Calculated properties

a parallel bilayer of GaSe sliding from AbbA BccB to AbbA CaaC stacking, at -2% biaxial strain, sites lettered from the bottom, anions in capitals by optB86b-vdW (remark: not checked against measurements; sensitive to the choice of valence shells) -> energy per unit length of a shear soliton (FK model) 0.661 eV/nm, EDW (tensile wall, FK model) 1.087 eV/nm, domain wall width w_tensile (FK model) 7.41 nm
antiparallel bilayer GeI2 sliding from AbC AcB to AbC BaC stacking, stacking written from the bottom layer up, anion sites capitalized by optB86b-vdW (remark: not checked against measurements; sensitive to the choice of valence shells) -> energy per unit length of a shear soliton (FK model) 0.429 eV/nm, EDW (tensile wall, FK model) 0.699 eV/nm, domain wall width w_tensile (FK model) 4.69 nm